Relaxed structures from a DFT study of the reaction N (adatom) + Sb (top layer) → N (top layer) + Sb (adatom) (incorporation of an adatom) on clean GaSb(110)

They can include metastable forms and reference structures, such as a clean host or a free molecule. Learned potentials proposed many of the starting structures, and made any amorphous part.

A slab (Ga30H12NSb30, net moment 1 μB), relaxed in r2SCAN+rVV10 with the first 24 atoms held:
73
Lattice="12.9505 0 0 0 12.2098 0 0 0 25" pbc="T T F"
H 2.158 3.586 6
H 6.475 3.586 6
H 10.792 3.586 6
H 2.158 9.691 6
H 6.475 9.691 6
H 10.792 9.691 6
H 0 0.906 6.123
H 4.317 0.906 6.123
H 8.634 0.906 6.123
H 0 7.011 6.123
H 4.317 7.011 6.123
H 8.634 7.011 6.123
Ga 0 0 7.404
Ga 4.317 0 7.404
Ga 8.634 0 7.404
Sb 2.158 4.579 7.404
Sb 6.475 4.579 7.404
Sb 10.792 4.579 7.404
Ga 0 6.105 7.404
Ga 4.317 6.105 7.404
Ga 8.634 6.105 7.404
Sb 2.158 10.684 7.404
Sb 6.475 10.684 7.404
Sb 10.792 10.684 7.404
Ga 2.156 2.965 9.516
Ga 6.484 2.973 9.518
Ga 10.792 2.977 9.529
Ga 2.154 9.075 9.512
Ga 6.478 9.078 9.519
Ga 10.786 9.081 9.524
Sb 8.638 1.441 9.582
Sb 12.943 1.442 9.581
Sb 4.325 1.453 9.567
Sb 8.633 7.549 9.581
Sb 4.317 7.557 9.57
Sb 12.945 7.557 9.562
Sb 2.165 4.48 11.697
Sb 6.477 4.476 11.708
Sb 10.798 4.483 11.726
Ga 0.008 6.007 11.671
Ga 4.322 6.012 11.691
Ga 8.637 6.009 11.714
Sb 2.157 10.607 11.679
Sb 6.475 10.577 11.713
Sb 10.783 10.561 11.734
Ga 4.321 12.116 11.684
Ga 8.636 12.113 11.718
Ga 12.931 12.12 11.72
Sb 4.296 1.444 13.834
Sb 0.045 7.595 13.771
Sb 4.311 7.568 13.835
Sb 8.647 1.475 13.856
Sb 12.935 1.484 13.857
Ga 2.155 3.008 13.918
Ga 6.455 2.971 13.911
Sb 8.633 7.543 13.88
Ga 2.18 9.148 13.894
Ga 6.482 9.101 13.942
Ga 10.789 3.062 13.998
Ga 10.81 9.084 13.977
Ga 4.243 5.554 15.488
Ga 4.314 11.661 15.524
Ga 8.635 11.671 15.521
Ga 12.948 11.679 15.522
Ga 8.38 5.56 15.563
Ga 0.255 5.862 15.696
Sb 2.165 4.224 16.3
Sb 6.309 4.202 16.286
Sb 2.152 10.37 16.268
Sb 6.476 10.381 16.286
Sb 10.795 10.387 16.302
Sb 10.485 4.229 16.418
N 11.669 5.824 16.684

A slab (Ga30H12NSb30, net moment 1 μB), relaxed in r2SCAN+rVV10 with the first 24 atoms held:
73
Lattice="12.9505 0 0 0 12.2098 0 0 0 25" pbc="T T F"
H 2.158 3.586 6
H 6.475 3.586 6
H 10.792 3.586 6
H 2.158 9.691 6
H 6.475 9.691 6
H 10.792 9.691 6
H 0 0.906 6.123
H 4.317 0.906 6.123
H 8.634 0.906 6.123
H 0 7.011 6.123
H 4.317 7.011 6.123
H 8.634 7.011 6.123
Ga 0 0 7.404
Ga 4.317 0 7.404
Ga 8.634 0 7.404
Sb 2.158 4.579 7.404
Sb 6.475 4.579 7.404
Sb 10.792 4.579 7.404
Ga 0 6.105 7.404
Ga 4.317 6.105 7.404
Ga 8.634 6.105 7.404
Sb 2.158 10.684 7.404
Sb 6.475 10.684 7.404
Sb 10.792 10.684 7.404
Ga 2.159 2.978 9.529
Ga 6.466 2.973 9.518
Ga 10.794 2.964 9.516
Ga 2.164 9.081 9.525
Ga 6.472 9.078 9.519
Ga 10.796 9.075 9.512
Sb 0.007 1.442 9.58
Sb 4.312 1.441 9.582
Sb 8.626 1.453 9.567
Sb 4.318 7.548 9.581
Sb 0.005 7.557 9.563
Sb 8.633 7.557 9.57
Sb 2.152 4.482 11.725
Sb 6.474 4.476 11.708
Sb 10.786 4.48 11.696
Ga 4.313 6.008 11.714
Ga 8.629 6.012 11.692
Ga 12.942 6.007 11.672
Sb 2.168 10.561 11.735
Sb 6.475 10.577 11.713
Sb 10.794 10.608 11.679
Ga 0.02 12.12 11.72
Ga 4.315 12.114 11.719
Ga 8.629 12.116 11.684
Sb 8.655 1.445 13.833
Sb 8.64 7.568 13.835
Sb 12.905 7.595 13.772
Sb 0.016 1.484 13.856
Sb 4.303 1.476 13.856
Ga 6.495 2.971 13.911
Ga 10.796 3.009 13.918
Sb 4.318 7.541 13.881
Ga 6.468 9.1 13.941
Ga 10.77 9.148 13.894
Ga 2.16 3.064 13.998
Ga 2.141 9.082 13.977
Ga 8.71 5.554 15.488
Ga 0.004 11.679 15.522
Ga 4.314 11.671 15.52
Ga 8.636 11.662 15.524
Ga 4.568 5.553 15.56
Ga 12.7 5.861 15.699
Sb 6.643 4.203 16.286
Sb 10.789 4.224 16.3
Sb 2.155 10.385 16.302
Sb 6.474 10.382 16.285
Sb 10.799 10.371 16.267
Sb 2.466 4.222 16.423
N 1.292 5.827 16.678

A slab (Ga30H12NSb30, net moment 1 μB), relaxed in r2SCAN+rVV10 with the first 24 atoms held:
73
Lattice="12.9505 0 0 0 12.2098 0 0 0 25" pbc="T T F"
H 2.158 3.586 6
H 6.475 3.586 6
H 10.792 3.586 6
H 2.158 9.691 6
H 6.475 9.691 6
H 10.792 9.691 6
H 0 0.906 6.123
H 4.317 0.906 6.123
H 8.634 0.906 6.123
H 0 7.011 6.123
H 4.317 7.011 6.123
H 8.634 7.011 6.123
Ga 0 0 7.404
Ga 4.317 0 7.404
Ga 8.634 0 7.404
Sb 2.158 4.579 7.404
Sb 6.475 4.579 7.404
Sb 10.792 4.579 7.404
Ga 0 6.105 7.404
Ga 4.317 6.105 7.404
Ga 8.634 6.105 7.404
Sb 2.158 10.684 7.404
Sb 6.475 10.684 7.404
Sb 10.792 10.684 7.404
Ga 2.17 2.946 9.474
Ga 6.484 2.974 9.528
Ga 10.789 2.961 9.518
Ga 2.159 9.073 9.507
Ga 6.468 9.098 9.542
Ga 10.78 9.092 9.526
Sb 0.002 1.445 9.568
Sb 4.336 1.436 9.579
Sb 8.629 1.425 9.6
Sb 4.319 7.557 9.578
Sb 8.625 7.561 9.575
Sb 12.94 7.568 9.562
Sb 2.158 4.459 11.62
Sb 6.468 4.506 11.706
Sb 10.819 4.481 11.693
Ga 0.028 6.027 11.677
Ga 4.293 6.026 11.713
Ga 8.655 5.992 11.678
Sb 2.165 10.593 11.683
Sb 10.8 10.6 11.721
Ga 0.016 12.127 11.703
Ga 4.313 12.125 11.73
Sb 6.456 10.537 11.79
Ga 8.607 12.114 11.765
Sb 8.708 7.493 13.84
Sb 0.066 7.561 13.841
Sb 4.26 1.509 13.867
Sb 8.604 1.517 13.898
Sb 12.934 1.451 13.869
Ga 10.799 3.009 13.915
Ga 2.078 3.079 13.909
Ga 6.427 3.057 13.94
Sb 4.266 7.477 13.934
Ga 2.197 9.123 13.89
Ga 10.826 9.081 13.914
Ga 6.495 8.982 14.021
N 1.996 4.521 15.183
Ga 3.691 5.277 15.332
Ga 0.335 5.363 15.26
Ga -0.001 11.643 15.534
Ga 4.306 11.684 15.514
Ga 8.628 11.671 15.521
Ga 9.117 5.902 15.919
Sb 11.126 4.219 16.27
Sb 2.166 10.362 16.265
Sb 6.467 10.389 16.293
Sb 10.78 10.357 16.265
Sb 5.753 3.98 16.366
Sb 6.989 6.315 17.352

A slab (Ga30H12NSb30, net moment 1 μB), relaxed in r2SCAN+rVV10 with the first 24 atoms held:
73
Lattice="12.9505 0 0 0 12.2098 0 0 0 25" pbc="T T F"
H 2.158 3.586 6
H 6.475 3.586 6
H 10.792 3.586 6
H 2.158 9.691 6
H 6.475 9.691 6
H 10.792 9.691 6
H 0 0.906 6.123
H 4.317 0.906 6.123
H 8.634 0.906 6.123
H 0 7.011 6.123
H 4.317 7.011 6.123
H 8.634 7.011 6.123
Ga 0 0 7.404
Ga 4.317 0 7.404
Ga 8.634 0 7.404
Sb 2.158 4.579 7.404
Sb 6.475 4.579 7.404
Sb 10.792 4.579 7.404
Ga 0 6.105 7.404
Ga 4.317 6.105 7.404
Ga 8.634 6.105 7.404
Sb 2.158 10.684 7.404
Sb 6.475 10.684 7.404
Sb 10.792 10.684 7.404
Ga 2.147 2.946 9.474
Ga 6.479 2.961 9.518
Ga 10.783 2.974 9.528
Ga 2.158 9.073 9.507
Ga 6.487 9.092 9.526
Ga 10.799 9.098 9.542
Sb 4.315 1.445 9.568
Sb 8.638 1.425 9.6
Sb 12.932 1.436 9.579
Sb 4.328 7.569 9.562
Sb 8.643 7.561 9.575
Sb 12.948 7.557 9.578
Sb 2.159 4.46 11.62
Sb 6.449 4.481 11.693
Sb 10.799 4.506 11.706
Ga 0.023 6.027 11.713
Ga 4.289 6.027 11.677
Ga 8.612 5.992 11.678
Sb 2.152 10.593 11.683
Sb 6.467 10.6 11.721
Ga 0.004 12.125 11.73
Ga 4.3 12.127 11.703
Sb 10.811 10.537 11.79
Ga 8.66 12.114 11.765
Sb 8.559 7.493 13.84
Sb 4.251 7.561 13.841
Sb 0.057 1.509 13.867
Sb 4.333 1.451 13.869
Sb 8.663 1.517 13.898
Ga 6.468 3.009 13.915
Ga 2.239 3.079 13.908
Ga 10.841 3.057 13.94
Sb 0.05 7.477 13.934
Ga 2.12 9.123 13.89
Ga 6.441 9.081 13.914
Ga 10.773 8.982 14.021
N 2.321 4.52 15.183
Ga 0.626 5.277 15.332
Ga 3.982 5.363 15.26
Ga 4.317 11.643 15.534
Ga 0.011 11.684 15.514
Ga 8.639 11.671 15.521
Ga 8.15 5.901 15.919
Sb 6.141 4.218 16.27
Sb 2.151 10.361 16.265
Sb 6.487 10.358 16.264
Sb 10.801 10.389 16.293
Sb 11.515 3.979 16.366
Sb 10.278 6.314 17.351

A slab (Ga30H12NSb30, net moment 1 μB), relaxed in r2SCAN+rVV10 with the first 24 atoms held:
73
Lattice="12.9505 0 0 0 12.2098 0 0 0 25" pbc="T T F"
H 2.158 3.586 6
H 6.475 3.586 6
H 10.792 3.586 6
H 2.158 9.691 6
H 6.475 9.691 6
H 10.792 9.691 6
H 0 0.906 6.123
H 4.317 0.906 6.123
H 8.634 0.906 6.123
H 0 7.011 6.123
H 4.317 7.011 6.123
H 8.634 7.011 6.123
Ga 0 0 7.404
Ga 4.317 0 7.404
Ga 8.634 0 7.404
Sb 2.158 4.579 7.404
Sb 6.475 4.579 7.404
Sb 10.792 4.579 7.404
Ga 0 6.105 7.404
Ga 4.317 6.105 7.404
Ga 8.634 6.105 7.404
Sb 2.158 10.684 7.404
Sb 6.475 10.684 7.404
Sb 10.792 10.684 7.404
Ga 2.159 2.96 9.504
Ga 6.491 2.971 9.518
Ga 10.776 2.97 9.517
Ga 2.159 9.068 9.487
Ga 6.48 9.099 9.543
Ga 10.786 9.099 9.543
Sb 8.634 1.427 9.586
Sb 4.329 1.456 9.577
Sb 12.938 1.456 9.577
Sb 8.633 7.545 9.601
Sb 4.328 7.558 9.559
Sb 12.94 7.559 9.559
Ga 4.334 5.967 11.644
Ga 12.934 5.965 11.643
Sb 2.158 10.673 11.594
Sb 6.472 4.424 11.73
Sb 10.795 4.423 11.728
Sb 2.159 4.462 11.672
Ga 8.634 5.966 11.723
Sb 6.463 10.623 11.744
Sb 10.805 10.622 11.745
Ga 0.006 12.199 11.765
Ga 4.312 12.198 11.765
Ga 8.635 12.165 11.778
Ga 2.158 9.005 13.595
Sb 0.004 7.508 13.732
Sb 4.309 7.507 13.734
Sb 8.633 1.533 13.94
Sb 8.631 7.537 13.853
Ga 6.454 9.05 13.908
Ga 10.808 9.048 13.91
Sb 0.089 1.497 13.992
Sb 4.23 1.497 13.99
Ga 10.843 3.049 14.059
Ga 6.423 3.051 14.061
Ga 2.16 3.276 14.101
N 2.165 4.756 15.26
Ga 4.402 11.561 15.549
Ga 8.635 11.666 15.529
Ga 8.628 5.577 15.64
Ga 12.868 11.56 15.551
Ga 3.69 5.845 15.747
Ga 0.652 5.855 15.746
Sb 2.16 10.134 16.018
Sb 11.054 4.532 16.244
Sb 6.214 4.513 16.261
Sb 6.53 10.274 16.299
Sb 10.738 10.275 16.3
Sb 2.169 7.469 17.387

A slab (Ga30H12NSb30, net moment 1 μB), relaxed in r2SCAN+rVV10 with the first 24 atoms held:
73
Lattice="12.9505 0 0 0 12.2098 0 0 0 25" pbc="T T F"
H 2.158 3.586 6
H 6.475 3.586 6
H 10.792 3.586 6
H 2.158 9.691 6
H 6.475 9.691 6
H 10.792 9.691 6
H 0 0.906 6.123
H 4.317 0.906 6.123
H 8.634 0.906 6.123
H 0 7.011 6.123
H 4.317 7.011 6.123
H 8.634 7.011 6.123
Ga 0 0 7.404
Ga 4.317 0 7.404
Ga 8.634 0 7.404
Sb 2.158 4.579 7.404
Sb 6.475 4.579 7.404
Sb 10.792 4.579 7.404
Ga 0 6.105 7.404
Ga 4.317 6.105 7.404
Ga 8.634 6.105 7.404
Sb 2.158 10.684 7.404
Sb 6.475 10.684 7.404
Sb 10.792 10.684 7.404
Ga 2.163 2.958 9.493
Ga 6.479 2.964 9.52
Ga 10.799 2.967 9.523
Ga 2.166 9.084 9.525
Ga 6.46 9.095 9.532
Ga 10.782 9.079 9.511
Sb 0.007 1.433 9.58
Sb 4.319 1.437 9.592
Sb 8.639 1.439 9.577
Sb 4.319 7.553 9.576
Sb 8.622 7.56 9.576
Sb 12.944 7.572 9.553
Sb 2.15 4.501 11.634
Sb 6.492 4.476 11.707
Sb 10.806 4.468 11.716
Ga -0.001 6.038 11.668
Ga 4.33 5.993 11.689
Ga 8.651 6.006 11.695
Sb 2.174 10.56 11.741
Sb 6.445 10.601 11.732
Sb 10.792 10.566 11.708
Ga 0.005 12.087 11.705
Ga 8.629 12.096 11.698
Ga 4.284 12.177 11.786
Sb 8.607 1.435 13.84
Sb 12.936 1.435 13.84
Sb 0.027 7.533 13.841
Sb 8.666 7.556 13.844
Sb 4.253 1.582 13.946
Ga 6.489 3.023 13.941
Ga 10.769 2.955 13.934
Ga 2.043 3.121 13.896
Sb 4.358 7.486 13.871
Ga 6.481 9.081 13.931
Ga 10.826 9.085 13.93
Ga 2.203 9.049 13.96
N 1.564 4.365 15.229
Ga 12.916 5.361 15.305
Ga 8.776 5.562 15.523
Ga 8.63 11.648 15.525
Ga 12.944 11.645 15.521
Ga 4.297 11.697 15.523
Ga 4.611 5.701 15.808
Sb 6.687 4.224 16.322
Sb 10.844 4.187 16.317
Sb 2.162 10.367 16.281
Sb 6.452 10.382 16.266
Sb 10.788 10.357 16.283
Sb 2.352 5.017 16.994

A slab (Ga30H12NSb30, net moment 1 μB), relaxed in r2SCAN+rVV10 with the first 24 atoms held:
73
Lattice="12.9505 0 0 0 12.2098 0 0 0 25" pbc="T T F"
H 2.158 3.586 6
H 6.475 3.586 6
H 10.792 3.586 6
H 2.158 9.691 6
H 6.475 9.691 6
H 10.792 9.691 6
H 0 0.906 6.123
H 4.317 0.906 6.123
H 8.634 0.906 6.123
H 0 7.011 6.123
H 4.317 7.011 6.123
H 8.634 7.011 6.123
Ga 0 0 7.404
Ga 4.317 0 7.404
Ga 8.634 0 7.404
Sb 2.158 4.579 7.404
Sb 6.475 4.579 7.404
Sb 10.792 4.579 7.404
Ga 0 6.105 7.404
Ga 4.317 6.105 7.404
Ga 8.634 6.105 7.404
Sb 2.158 10.684 7.404
Sb 6.475 10.684 7.404
Sb 10.792 10.684 7.404
Ga 2.158 2.955 9.485
Ga 6.495 2.978 9.52
Ga 10.772 2.979 9.521
Ga 2.158 9.049 9.478
Ga 6.48 9.088 9.542
Ga 10.787 9.089 9.542
Sb 8.634 1.416 9.603
Sb 4.336 1.462 9.558
Sb 12.931 1.462 9.559
Sb 4.33 7.55 9.577
Sb 8.634 7.543 9.6
Sb 12.937 7.549 9.577
Sb 2.158 4.461 11.646
Sb 2.158 10.673 11.563
Sb 6.473 4.463 11.723
Sb 10.794 4.465 11.724
Ga 0.008 6.009 11.707
Ga 4.31 6.008 11.705
Ga 8.634 12.072 11.75
Ga 4.335 12.157 11.694
Ga 12.932 12.157 11.697
Ga 8.633 6.013 11.757
Sb 6.452 10.556 11.772
Sb 10.815 10.556 11.773
Ga 2.161 9.139 13.658
Sb 0.064 1.429 13.879
Sb 4.252 1.428 13.877
Sb 8.633 1.428 13.892
Ga 6.44 2.924 13.913
Ga 10.826 2.924 13.913
Sb 4.256 7.549 13.879
Sb 0.064 7.55 13.88
Sb 8.634 7.557 13.932
Ga 2.159 3.096 13.954
Ga 6.446 9.091 14.045
Ga 10.822 9.09 14.046
N 2.159 4.549 15.239
Ga 0.437 5.339 15.316
Ga 3.879 5.339 15.317
Ga 8.63 5.488 15.579
Ga 8.632 11.668 15.632
Ga 0.059 11.798 15.788
Ga 4.255 11.802 15.791
Sb 6.255 4.229 16.211
Sb 11.009 4.233 16.209
Sb 2.154 10.054 16.205
Sb 6.427 10.409 16.381
Sb 10.836 10.408 16.382
Sb 2.16 0.539 17.296

A slab (Ga30H12NSb30, net moment 1 μB), relaxed in r2SCAN+rVV10 with the first 24 atoms held:
73
Lattice="12.9505 0 0 0 12.2098 0 0 0 25" pbc="T T F"
H 2.158 3.586 6
H 6.475 3.586 6
H 10.792 3.586 6
H 2.158 9.691 6
H 6.475 9.691 6
H 10.792 9.691 6
H 0 0.906 6.123
H 4.317 0.906 6.123
H 8.634 0.906 6.123
H 0 7.011 6.123
H 4.317 7.011 6.123
H 8.634 7.011 6.123
Ga 0 0 7.404
Ga 4.317 0 7.404
Ga 8.634 0 7.404
Sb 2.158 4.579 7.404
Sb 6.475 4.579 7.404
Sb 10.792 4.579 7.404
Ga 0 6.105 7.404
Ga 4.317 6.105 7.404
Ga 8.634 6.105 7.404
Sb 2.158 10.684 7.404
Sb 6.475 10.684 7.404
Sb 10.792 10.684 7.404
Ga 2.146 2.952 9.488
Ga 6.485 2.963 9.498
Ga 10.8 2.975 9.525
Ga 2.145 9.077 9.517
Ga 6.473 9.081 9.522
Ga 10.805 9.095 9.54
Sb 4.32 1.446 9.569
Sb 8.644 1.426 9.586
Sb 12.943 1.421 9.595
Sb 4.307 7.57 9.564
Sb 8.645 7.571 9.579
Sb 12.944 7.552 9.58
Sb 2.134 4.48 11.642
Sb 6.47 4.553 11.619
Sb 10.823 4.498 11.709
Ga 4.269 6.033 11.687
Ga 8.666 6.029 11.71
Sb 2.162 10.559 11.722
Sb 6.452 10.558 11.726
Ga 8.656 12.046 11.694
Ga 4.282 12.112 11.695
Ga 0.019 6.084 11.763
Sb 10.819 10.526 11.791
Ga 0.018 12.106 11.753
Ga 6.461 2.938 13.681
Sb 8.61 1.414 13.778
Sb 4.281 1.464 13.809
Sb 0.036 1.466 13.902
Ga 10.78 2.925 13.857
Ga 2.157 3.088 13.927
Sb 4.266 7.531 13.895
Sb 8.644 7.502 13.931
Sb 0.073 7.609 13.98
Ga 6.478 9.062 13.954
Ga 2.196 9.229 14.05
Ga 10.785 9.13 14.13
N 2.129 4.526 15.237
Ga 0.414 5.338 15.323
Ga 3.812 5.333 15.327
Ga 8.79 5.436 15.602
Ga 0.01 11.718 15.668
Ga 8.452 11.997 15.846
Ga 4.494 12.039 15.874
Sb 6.323 4.147 16.057
Sb 11.058 4.123 16.225
Sb 6.461 10.281 16.286
Sb 2.282 10.572 16.377
Sb 10.696 10.575 16.398
Sb 6.444 1.396 17.205
